DFT results

With rev-vdW-DF2, we obtain for the reaction Al(N(CH3)2)(iPr-amd)* → Al(N(CH3)2)* + iPr-amd* on Al-terminated Ni2Al3(10-11) (iPr-amd: N,N'-diisopropylacetamidinate) (remark: this method missed its lab check; a much lower path may exist; DFT didn't follow the whole path) a forward barrier E$_a$,fwd, referenced to the adsorbed reactant of 1.40 eV.

Calculations on Mg-substituted wurtzite ZnS (50% cation-site substitution) (fully relaxed Zn$_{24}$Mg$_{24}$S$_{48}$ supercell, one special quasi-random structure) with LDA (remark: not checked against measurements) yield a k$_t$^2 of 2.6 %.

Calculations on an O atom (bonded to C and Ru, and to 2 Mo of the surface) of intact adsorbed Ru(acac)3 on bare Mo(110) surface (surface coverage 0.65 nm⁻²) with RPBE ΔSCF on r²SCAN+rVV10 geometries (remark: not checked against measurements; partly dissociated, with a bond stretched by over 18%; at best metastable, as a reacted form is lower) yield a XPS chemical shift of O 1s vs. O bonded to 2 H in H$_2$O(g) (adsorbate-free surface work function added) of -3.72 eV.

Calculations on the reaction O-WCl4* + AlEt3 → O-WEtCl3* + AlEt2Cl (ligand swap with a co-reactant; following O-H* + WCl5 → O-WCl4* + HCl; the grafted W is bonded to one O and one OH of the surface) on α-cristobalite SiO2(101) with 4.9 single silanols per nm² (1.63 nm² cell) with r²SCAN+rVV10 yield a ZPE correction to the activation barrier, relative to the adsorbed state of -0.01 eV, a ZPE correction to the apparent activation barrier, measured from the separated reactants of 0.00 eV, a ΔZPE_ads before reaction of 0.01 eV and a change in the reaction energy on including ZPE, for separated reactants going to separated products of -0.01 eV.

With r²SCAN-D4//ωB97X-D3(BJ), we obtain for the exit-channel complex of the gas-phase RhH$_2$Cl + BH$_3$ → RhH$_3$ + BH$_2$Cl ligand exchange (in the singlet electronic state) (remark: not checked against measurements) a relative enthalpy ΔH at 298 K (isolated reactants taken as zero) of -212.5 kJ mol⁻¹.

With r2SCAN, we obtain for vacancy-assisted Na migration in cubic HfC (Fm-3m, No. 225) (substituting for Hf, as a complex with a vacant Hf site) a QTAIM (Bader) net atomic charge of Na at the saddle point of 0.80 e, a m_Na at the TS of 0 μB, a defect relaxation volume in the saddle-point configuration of 8.7 Å3 and a d$_{min}$(Na-C) at the TS of 2.40 Å.

With r²SCAN+rVV10 with HSE06 band edges, we obtain for vanadium replacing Sb in orthorhombic Sb$_2$Se$_3$ (Pnma, No. 62) (Wyckoff position 4c, coordinated by 5 Se at an average distance of 2.84 Å) (remark: a further charge may be stable; this method missed its lab check) a lowest thermodynamically stable charge state of -1 e.

With PBEsol on HSE06 geometries, we obtain for an O vacancy (charge 0; 1.9 Å into the amorphous SiO2 from the interface; nearest its centre are Si at 1.2 Å, Si at 1.3 Å and O at 2.1 Å) in a stack of orthorhombic Hf0.5Zr0.5O2(100) on amorphous SiO2 (remark: atoms' shifts narrowly missed their lab check; one small model of the interface; the alloy is an ordered stand-in) a defect-induced initial-state O 1s CLS of a single atom at 2.7 Å from the centre of the defect of -0.08 eV, a defect-induced O 1s core-level binding energy shift (initial-state approximation, mean of 2 atoms at 3.3 Å from the defect centre) of -0.01 eV, a defect-induced initial-state Si 2p CLS of a single atom at 3.3 Å from the centre of the defect of 0.06 eV, a defect-induced initial-state O 1s CLS of a single atom at 3.4 Å from the centre of the defect of 0.04 eV, a defect-induced initial-state O 1s CLS of a single atom at 3.5 Å from the centre of the defect of 0.01 eV and a defect-induced Si 2p BE shift without final-state effects (one atom 3.6 Å from the defect center, lower signed value of the 2 site types there) of -0.04 eV.